YInB2N4 (space group R3m) | PET-OMAD-S+D3(BJ) (machine-learned potential) | cell volume per atom: 10.6 A^3/atom